Zn<sub>2</sub>HgCdSe<sub>4</sub> (Pm, #6) by HSE06 hybrid DFT → calculated max. energy gap near E<sub>F</sub> 1.215 eV, calculated energy separation between the highest filled and lowest empty states 1.215 eV